Task: estimate the HSE06 result for a Si dangling bond (backed by two Si and one Ge, a centre of the Pb family) with N in place of the Si near the interface of SiO2 on strained Si0.75Ge0.25(001), lattice-matched in-plane to Si (0.9 Å deep in Si0.75Ge0.25, measured from interface 1) (remark: one site in one model; not checked against measurements).
Answer: passivation reaction energy (negative if exothermic) exchanging atoms with N2 molecules and Si (Fermi level at mid-gap of Si0.75Ge0.25) -1.54 eV